Computed values

We ran HISS on a Si dangling bond (backed by three C) with added NH2 near the interface of nitrided SiO2 on the polar faces of 4H-SiC (nitrided SiO2/4H-SiC interface 1 (Si face, (0001)), 0.7 Å into the 4H-SiC) (remark: one site in one model; one charge is only metastable; a lower structure may be missing; the passivant also bonds to other atoms; its rebonding leaves an atom further out short of a bond; its depth differs with its charge; the same calculation in HSE06 missed its lab check) and found that its ε(+2/0) − E_VBM, 4H-SiC is -0.19 eV and its ε(+1/0) − E_VBM, 4H-SiC is -2.38 eV.